Simulation summary

| compound | system | theory | remark | initial-state O 1s binding-energy shift (relative to its element's mean in the defect-free film) [eV] | initial-state O 1s binding-energy shift (relative to the same atom without the defect) [eV] |
|---|---|---|---|---|---|
| low-density amorphous structure of InGaZnO4 at 5.24 grams per cubic centimetre | O atom (bonded to 1 In, 1 Ga and 1 Zn; 2.95 Å from the defect) at an O vacancy holding two H (charge 0; as two H on metals; the missing O was bonded to 2 Ga and 1 Zn; nearest metals Ga at 1.9 Å, Zn at 2.1 Å, Ga at 2.2 Å, In at 3.4 Å and Ga at 3.7 Å) | r²SCAN | not checked against measurements; a learned potential made the glass; with the core hole its sign may differ | 0.47 | 0.22 |
| non-crystalline In-Ga oxide of metal composition In:Ga = 1:1 | O atom (bonded to 2 In and 2 Ga; 3.25 Å from the defect) at an O vacancy holding two H (charge +2; as one H on metal and a hydroxyl; the missing O was bonded to 1 In and 2 Ga; nearest metals In at 2.0 Å, Ga at 2.2 Å, Ga at 2.2 Å, Ga at 3.2 Å and In at 3.3 Å) | r²SCAN | not checked against measurements; a learned potential made the glass; the structure isn't a minimum in HSE06; without the cell's charged background, about 0.2 eV higher per unit of positive charge; with the core hole its sign may differ | 0.09 | -0.08 |
| amorphous multicomponent oxide with In, Ga and Zn cations in a mole ratio of 2:1:1 | O atom (bonded to 1 In and 2 Ga; 3.57 Å from the defect) at an O vacancy holding one H (charge +1; as H on metal; the missing O was bonded to 1 In, 1 Ga and 2 Zn; nearest metals In at 1.9 Å, Zn at 2.0 Å, Zn at 2.1 Å, Ga at 2.2 Å and Ga at 3.6 Å) | r²SCAN | not checked against measurements; a learned potential made the glass; without the cell's charged background, about 0.2 eV higher per unit of positive charge; with the core hole its sign may differ | -0.02 | -0.11 |
| amorphous multicomponent oxide with In, Ga and Zn cations in a mole ratio of 2:1:3 | O atom (bonded to 3 In; to 3 In and 1 Zn without the defect; 2.76 Å from the defect) at an O vacancy holding two H (charge 0; as two H on metals; the missing O was bonded to 1 In and 2 Zn; nearest metals Zn at 2.2 Å, In at 2.2 Å, Zn at 2.4 Å, In at 2.9 Å and Zn at 3.2 Å) | r²SCAN | not checked against measurements; a learned potential made the glass; with the core hole its sign may differ | -0.62 | -0.16 |
| amorphous multicomponent oxide with In, Ga and Zn cations in a mole ratio of 10:1:1 | O atom (bonded to 3 In and 1 Ga; to 2 In and 1 Ga without the defect; 2.82 Å from the defect) at interstitial H (charge -1; as a hydroxyl; nearest metals Ga at 2.4 Å, In at 2.4 Å, Zn at 2.6 Å, In at 2.8 Å and In at 3.1 Å) | r²SCAN | not checked against measurements; a learned potential made the glass; metals trap two of the electrons, and in HSE06 such forms are almost never as stable as charge +1; includes a lasting rearrangement of the glass; without the cell's charged background, about 0.2 eV higher per unit of positive charge; with the core hole its sign may differ | 0.29 | 0.12 |
| amorphous In-Ga-Zn oxide (In:Ga:Zn = 5:1:3) | O atom (bonded to 2 In and 2 Zn; 2.79 Å from the defect) at an O vacancy holding one H (charge +1; as H on metal; the missing O was bonded to 3 In and 1 Zn; nearest metals In at 1.9 Å, In at 2.5 Å, In at 2.5 Å, Zn at 2.6 Å and In at 3.3 Å) | r²SCAN | not checked against measurements; a learned potential made the glass; includes a lasting rearrangement of the glass; without the cell's charged background, about 0.2 eV higher per unit of positive charge; with the core hole its sign may differ | 0.33 | 0.11 |
| am-In2O3 | O atom (bonded to 3 In; 3.59 Å from the defect) at an O vacancy holding two H (charge +2; as one H on metal and a hydroxyl; the missing O was bonded to 4 In; nearest metals In at 2.0 Å, In at 2.1 Å, In at 2.7 Å, In at 2.8 Å and In at 3.8 Å) | r²SCAN | not checked against measurements; a learned potential made the glass; without the cell's charged background, about 0.2 eV higher per unit of positive charge; with the core hole its sign may differ | -0.42 | 0.03 |
| amorphous In-Ga-Zn oxide (In:Ga:Zn = 1:1:2) | O atom (bonded to 1 In and 2 Zn; 2.61 Å from the defect) at an O vacancy holding two H (charge 0; as two H on metals; the missing O was bonded to 2 In and 2 Zn; nearest metals Zn at 2.1 Å, Zn at 2.2 Å, In at 2.2 Å, In at 2.5 Å and Zn at 3.5 Å) | r²SCAN | not checked against measurements; a learned potential made the glass; with the core hole its sign may differ | -0.39 | -0.18 |